First-principles data

r²SCAN predicts that K<sub>2</sub>Na<sub>2</sub>MgZn<sub>3</sub>P<sub>4</sub> (space group Fmm2) has a mean electron mass of 0.19 m_e.

rVV10 predicts that HfVBr<sub>6</sub> (space group P-31m) has a mean electron mass of 0.83 m_e.